First-principles data

| Crystal | Case | Method | Remark | Result |
|---|---|---|---|---|
| clean silicon (001) 2×1 surface under an equibiaxial in-plane strain of +3.0% | reaction SiH2Cl2(g) → SiH2Cl* + Cl* (dissociative adsorption; the two halves go to facing atoms of two dimer rows) at whichever two nearby dimer atoms give the lowest path (bare Si and bare Si), surface supercell of 2.51 nm² | HSE06-D3(BJ)//r2SCAN+rVV10 | not checked against measurements; a bare dimer is flat rather than buckled in some state; its electronic state is in doubt; on this stretched face a flat dimer may be lower; the surface has already gained unpaired spins | adsorption energy before reaction (negative if bound) -0.60 eV |
| hydrogen-passivated Si₀.₅Ge₀.₅(100)-2×1 surface with a single H bonded to every dimer atom | etch step (*Ge)(*GeH)(*Si)SiH + H2O(g) → (*Ge)(*GeH)SiH(OH) + *SiH (H2O breaking the Si-Si back bond), reactant geometry at Si: r(Si–H) = 1.49, r(Si–Si) = 2.36, r(Si–Ge) = 2.40 and 2.45 Å, scissile bond 2.36 Å, A_cell = 1.22 nm² | RPBE//r2SCAN+rVV10 | not checked against measurements; one random arrangement of the alloy | adsorption energy before reaction (negative if bound) 0.13 eV; reaction energy (from the separated reactants to the product) 0.24 eV; reaction energy (from the separated reactants to the product, at the best site found) 0.20 eV |
| SiO₂ (amorphous, OH surface density 4.1/nm²) | etch step (*O)SiF3 + SF4(g) → *OSF3 + SiF4(g) (SF4 breaking the last Si-O back bond; once the site has reacted with 2 HF), at the silicon atom originally bound to fluorine at 1.56, 1.57 and 1.57 Å and to oxygen at 1.60 Å, with the 1.60 Å bond being cleaved, 1.45 nm² slab model | r2SCAN+rVV10 | not checked against measurements; one patch of a glass that a learned potential made; one site of one small amorphous model; the surface is metastable, as it has a lower form | adsorption energy before reaction (negative if bound) -0.49 eV; reaction energy (from the separated reactants to the separated products) 0.31 eV; reaction energy (from the separated reactants to the separated products, at the best site found) -0.45 eV; reaction energy (from the separated reactants to the adsorbed products, before desorption) -0.15 eV |
| a-Si₃N₄ with 4.3 NH₂/nm² and 4.3 NH/nm² | etch step (*N)2(*NH)Si(NH2) + HF(g) → (*N)2SiF(NH2)···*NH2 (HF adding across the Si-N back bond (to *NH), with a neighbouring group of the surface as the proton's relay), at the Si that starts bonded to N at 1.71, N at 1.71, N at 1.81 and N at 1.85 Å, 1.16 nm² cell | RPBE//r2SCAN+rVV10 | not checked against measurements; one patch of a glass that a learned potential made; one site of one small amorphous model; the surface is metastable, as it has a lower form | adsorption energy before reaction (negative if bound) -0.52 eV |
| Ge(100)-(2×1) surface with every surface dimer terminated by one Cl per atom | etch step (*Ge)2(*GeCl)GeCl + Cl2(g) → (*Ge)2GeCl2 + *GeCl2 (Cl2 breaking the Ge-Ge dimer bond), cell area 1.28 nm² | RPBE//r2SCAN+rVV10 | not checked against measurements | adsorption energy before reaction (negative if bound) 0.12 eV; reaction energy (from the separated reactants to the product) -0.15 eV |
| CoCl2(10-14) | ligand transfer Cl* + Zn(C2H5)2 → C2H5* + ZnCl(C2H5), which hands C2H5 to a top Co atom (originally bonded to 5 Cl), 1.49 nm² cell | rev-vdW-DF2//r2SCAN+rVV10 | not checked against measurements | adsorption energy before reaction (negative if bound) -0.71 eV; reaction energy (from the separated reactants to the separated products, in the surface's lowest form found) -0.43 eV |
| fluorinated alpha-Al₂O₃(0001), 15.3 F/nm² | ligand transfer F* + SiCl2(CH3)2 → Cl* + SiFCl(CH3)2, which hands Cl to a top Al atom (originally bonded to 3 O and 3 F), cell area 1.37 nm² | HSE06-D3(BJ)//r2SCAN+rVV10 | not checked against measurements | adsorption energy before reaction (negative if bound) -0.43 eV; reaction energy (from the separated reactants to the separated products, in the surface's lowest form found) 0.58 eV |
| bare W(110) | reaction MoCl5 → MoCl4* + Cl* (dissociative adsorption), 1.13 nm² cell | rev-vdW-DF2//r2SCAN+rVV10 | not checked against measurements; its electronic state is in doubt | adsorption energy before reaction (negative if bound) -6.19 eV |
| otherwise H-terminated 4H-SiC(0001̄) | reaction H(g) + NH2* → NH* + H2(g) (abstraction by a radical) at a surface C atom, H on an adjacent C atom, 0.98 nm² surface cell | HSE06-D3(BJ)//r2SCAN+rVV10 with a ωB97M-V cluster correction | not checked against measurements | adsorption energy before reaction (negative if bound) 0.11 eV; reaction energy (from the separated reactants to the separated products) -0.44 eV; reaction energy (from the separated reactants to the adsorbed products, before desorption) -0.52 eV; desorption energy of the gaseous product 0.08 eV |